Crystal	Symmetry	System	Method	Remark	Result
KSrZrNbO6	#216	-	GGA-PBEsol	doubtful	hole effective mass (harmonic mean over directions) 1.376 m0
w-BN	P63mc	+1.6% biaxial strain in the (11-20) plane	GGA-PBE	-	hole effective mass (harmonic mean over directions) 0.689 m0; strain energy 9.251 meV per atom; half-trace of the in-plane stress tensor (compression negative) 15.08 GPa
Cs2Pb2ClBr5	#42	ε_biax = -1.6% in the (010) plane	rev-vdW-DF2	-	hole effective mass (harmonic mean over directions) 0.237 m0
MoSeTe	#187	-	r²SCAN+D3(BJ)	-	hole effective mass (harmonic mean over directions) 0.983 m0; G_H 33.80 GPa; aggregate Young's modulus Y (VRH) 81.53 GPa; elastic constant C11 157.4 GPa; elastic constant C12 37.22 GPa
W4Se5Te3	#156	-1.5% [1-100] uniaxial strain, lateral dimensions fixed	RPBE	-	hole effective mass (harmonic mean over directions) 1.014 m0
KScHf2O6	#25	keeping the KScTi2O6 lattice	GGA-PBEsol	doubtful	hole effective mass (harmonic mean over directions) 2.050 m0
Li7TaO6	R3	-	GGA-PBEsol	-	hole effective mass (harmonic mean over directions) 1.124 m0
Zn4TeSe3	#215	8 GPa	LDA	-	hole effective mass (harmonic mean over directions) 0.198 m0